First-principles data

With DD-PBE0 on HSE06 geometries, we obtain for a complex of Au at a substitutional site and S at a substitutional site in Si (charge +1, spin 1, about C3v symmetry, nucleus: Au with 3 Si at 2.40 Å and 1 S at 2.71 Å, part of the defect and with the most spin) (remark: transition-metal guests' couplings missed their lab check; the ground state is unsure; the orbital term is left out, and may be large) a ¹⁹⁷Au isotropic hyperfine coupling constant of -39.2 MHz and a ¹⁹⁷Au anisotropic hyperfine coupling b (A∥ = a + 2b) of -10.2 MHz.